Simulation summary

Al72N24O71Se (Cm, No. 8) / r²SCAN / magnetic moment: 0.0 μB/atom